We ran RPBE on r2SCAN geometries on dissolved W in OsAl in Pm-3m (rich limits set by the pure elements or spontaneous vacancies, ignoring other compounds) (remark: the same calculation in r2SCAN missed its lab check; may not be converged with the cell's size; this route is in doubt) and found that its equilibrium activation energy Q for diffusion via Os vacancies in the Os-rich limit, measured from its lowest-energy site is 5.33 eV and its activation energy for Os-vacancy-mediated diffusion at equilibrium under Al-rich conditions, referenced to the most stable site is 3.15 eV.